Simulation summary

- Gd₁₂Ta₃VO₂₈ (C2/m): DFT (r2SCAN) (remark: the magnetic order is undecided) maximum local magnetic moment 6.88 μB, net magnetization 0.00 T, lowest energy among non-FM spin configurations, referenced to FM -3 meV per magnetic atom
- PdZn₁₅Sn₁₆Sb₁₆P₁₆ (P1): r²SCAN+rVV10 maximum local magnetic moment 0.26 μB, net magnetization 0.00 T, lowest energy among non-FM spin configurations, referenced to FM -25 meV per magnetic atom